- Si(100)(2×1) with 0.5 ML NH2 and 0.5 ML H paired on each dimer, with NH2 confined to one side of the row, O atom (bonded to 2 Si of the surface) of reacted MoO2Cl2 (split into Cl2MoO (on N) and O (on Si)), coverage 0.85 per nm²: r²SCAN+rVV10 (remark: other products may be lower) shortest O–Si_surf bond distance 1.66 Å, maximum O–Si bond distance to the substrate 1.67 Å, perpendicular height above the outermost heavy atom of the adsorbate-free substrate -1.1 Å
- α-cristobalite SiO2(101) with 4.9 single silanols per nm², surface O atom (bonded to 2 Si, and to Y of the adsorbate; 1.7 Å below the adsorbate-free surface's top heavy atom) beside the adsorbed product of the step Y-O-H* + HfCl4 → Y-O-HfCl3* + HCl (earlier: YCp3 binds at O-H and loses Cp as CpH, then H2O replaces the grafted group's Cp with OH, releasing CpH (twice)), coverage 0.61 per nm²: r²SCAN+rVV10 (remark: one OH had gained or lost an atom beforehand, which the equation doesn't show; the product may have lower forms) min. O-Si bond distance 1.64 Å, maximum bond distance r_max(O–Si) 1.65 Å, O–Y bond length to the adsorbate 2.70 Å